Computed values

[PBE] LuBiO4 (R-3m): density = 9.79 g/cm³, energy above competing phases = 97 meV/atom, cohesive energy = 5.07 eV/atom, states at Fermi level = 0.01 per eV per atom
[PBE] LaNi2 (#191): density = 7.31 g/cm³, energy above competing phases = 19 meV/atom, cohesive energy = 4.90 eV/atom, states at Fermi level = 1.35 per eV per atom
[r²SCAN+U] Rb2CrVF6 (#123): density = 4.34 g/cm³, energy above competing phases = 32 meV/atom
[r2SCAN] Co2RhSn2 (Pmc21): density = 9.52 g/cm³, energy above competing phases = 191 meV/atom, cohesive energy = 4.34 eV/atom, states at Fermi level = 0.40 per eV per atom
[r2SCAN] Ni5SnSi3P (Cmc21): density = 6.75 g/cm³, energy above competing phases = 20 meV/atom, cohesive energy = 4.82 eV/atom, states at Fermi level = 0.27 per eV per atom
[r2SCAN] N3S4Cl (#63): density = 2.01 g/cm³, energy above competing phases = 418 meV/atom, cohesive energy = 3.08 eV/atom
[r2SCAN] PbZr5Te3Se (#156): density = 7.95 g/cm³, energy above competing phases = 79 meV/atom, cohesive energy = 4.99 eV/atom, states at Fermi level = 0.40 per eV per atom
[PBEsol] WBO4 (#141): density = 8.15 g/cm³, states at Fermi level = 0.15 per eV per atom